First-principles data

When La-doped tetragonal (P42/nmc) ZrO2 with La on 6.25% of cation sites and compensating vacancies on 1.56% of O sites (lattice-matched to the polar phase's (111) plane under -1% biaxial strain, own minimum-energy orientation, cation disorder from a single Zr30La2O63 SQS) is calculated with r2SCAN+rVV10, the mean La charge state from Bader partitioning, positive for electron loss is 2.15 e, the mean Zr charge state from Bader partitioning, positive for electron loss is 2.69 e and the mean O charge state from Bader partitioning, positive for electron loss is -1.35 e.